Formula, System, Theory, Remark, Result
bare (10-10) facet of hexagonal wurtzite ZnO, "N atom (in C2H6N; bonded to 2 C, and to 2 Zn of the surface) of the adsorbed product of the step Sn(NMe2)4 → Sn(NMe2)3* + NMe2*, surface coverage 0.75 nm⁻²", r2SCAN+rVV10, the product may have lower forms, minimum N–C bond length 1.46 Å; longest N–C bond 1.47 Å; distance from N to the nearest surface Zn atom 2.06 Å; distance from N to the farthest surface Zn atom bonded to it 2.07 Å; perpendicular height above the outermost heavy atom of the adsorbate-free substrate 1.6 Å
"hydroxylated monoclinic HfO2(-111) surface (2.3 terminal OH/nm², 2.3 bridging OH/nm²)", "N atom (in C4H12NSi; bonded to 2 C and Si, and to Hf of the surface) of the adsorbed product of the step O-H* + SiH2(NEt2)2 → O-SiH2(NEt2)* + HNEt2, surface coverage 0.76 nm⁻²", r2SCAN+rVV10, the product may have lower forms, minimum N–C bond length 1.50 Å; longest N–C bond 1.51 Å; bond length d(N-Si) 1.80 Å; adsorbate–substrate bond distance d(N–Hf) 2.62 Å; perpendicular height above the outermost heavy atom of the adsorbate-free substrate 0.9 Å